Computed values

- V_O–H complex near the a-HfO2/a-In2O3 interface, z = 0.6 Å into amorphous In2O3, with z = 0 at interface 1: TASK (remark: one site in one model; a metastable level in HSE06; the glass itself may hold the carrier; the passivant doesn't stay bonded at the defect; the same calculation in HSE06 missed its lab check) ε(+2/+1) − E_VBM, a-In2O3 0.99 eV
- two-atom system of uncharged S and Mo in free space, most stable electronic state found, E = 0 for the dissociated atoms: scalar-relativistic CCSD(T) (remark: not checked against measurements) interaction energy at a separation of 0.6 Å 718.4 eV, interaction energy at a separation of 0.7 Å 443.0 eV, interaction energy at a separation of 0.8 Å 280.9 eV, interaction energy at a separation of 0.9 Å 177.6 eV, interaction energy at a separation of 1 Å 110.7 eV, interaction energy at a separation of 1.1 Å 69.46 eV